Simulation summary

When one impact of a neutral 50 eV Ar atom on Cl-modified Si(100) (10.2 Cl nm⁻² added to the bare p(2×2) buckled-dimer reconstruction) (incidence angle 0° from the normal, aiming point displaced 0.1 Å from the centre of the widest gap between the outermost atoms, closest approach of the incident line 0.29 Å to Cl 1.1 Å down and 0.60 Å to Si 3.0 Å down from the top, substrate temperature 0 K) is calculated with PBEsol on r2SCAN geometries (remark: not checked against measurements; the slab is thin for this impact; not converged with the k-mesh; one trajectory, not a mean), the lasting energy change (of the relaxed slab and whatever left it, at rest, over the untouched slab and the free projectile) is 9.36 eV.